formula	space group	theory	result
PbRhKH$_{6}$	F$\bar{4}$3m	r²SCAN	shortest Rh–H bond length 1.66 Å; shortest K–H bond length 2.72 Å; shortest Pb–H bond length 2.72 Å
Co$_{2}$GeAs	P2$_{1}$/c	r²SCAN	shortest Co–As bond length 2.29 Å; shortest Co–Ge bond length 2.31 Å
TaLi$_{3}$S$_{4}$	P$\bar{4}$3m	r²SCAN+rVV10	shortest Ta–S bond length 2.27 Å; shortest Li–S bond length 2.51 Å
BiPd$_{2}$Sr	Pna2$_{1}$	r²SCAN	shortest Pd–Bi bond length 2.73 Å; shortest Sr–Pd bond length 3.16 Å
Sc2InSi	Amm2	r²SCAN	shortest In–Si bond length 2.67 Å; shortest Sc–Si bond length 2.79 Å
MgTl$_{2}$Te$_{2}$	Ibam	r²SCAN+rVV10	shortest Mg–Te bond length 2.80 Å; shortest Tl–Te bond length 3.33 Å
BiMg$_{23}$La$_{6}$	Fm$\bar{3}$m	r²SCAN	distance between nearest magnesium atoms 3.01 Å; shortest La–Bi bond length 3.24 Å
Ga$_{4}$Ir$_{3}$Ru	I4/mmm	r²SCAN	shortest Ir–Ga bond length 2.59 Å; shortest Ru–Ga bond length 2.59 Å
EuMgCdP2	P3m1	r²SCAN	shortest Cd–P bond length 2.61 Å; shortest Mg–P bond length 2.61 Å; shortest Eu–P bond length 3.04 Å
ZnCuPd$_{2}$Sc$_{4}$	R$\bar{3}$m	r²SCAN	shortest Sc–Cu bond length 2.79 Å; shortest Sc–Pd bond length 2.81 Å; shortest Sc–Zn bond length 2.87 Å
Nb$_{4}$Ta$_{5}$Zr	P4/mmm	r²SCAN	shortest Ta–Nb bond length 2.81 Å; shortest Zr–Ta bond length 3.04 Å
Al$_{4}$Pd$_{3}$ScLa$_{2}$	P$\bar{4}$m2	r²SCAN	shortest Pd–Al bond length 2.52 Å; shortest Sc–Al bond length 2.80 Å; shortest La–Al bond length 3.27 Å
Ho$_{2}$Si$_{2}$O$_{7}$	Pnma	r²SCAN	shortest Si–O bond length 1.61 Å; shortest Ho–O bond length 2.20 Å
PuO$_{2}$H$_{2}$Cl	P2$_{1}$/m	r²SCAN+U	shortest O–H bond length 0.97 Å; shortest Pu–O bond length 2.41 Å; shortest H–Cl bond length 2.54 Å
TcLuBa$_{2}$O$_{6}$	Fm$\bar{3}$m	r²SCAN	shortest Tc–O bond length 1.97 Å; shortest Lu–O bond length 2.18 Å; shortest Ba–O bond length 2.94 Å
C$_{5}$H$_{7}$N$_{3}$O$_{2}$S	P2$_{1}$/c	r²SCAN+rVV10	shortest C–H bond length 1.08 Å; shortest O–N bond length 1.24 Å; shortest C–N bond length 1.34 Å; distance between nearest carbon atoms 1.38 Å; shortest C–S bond length 1.73 Å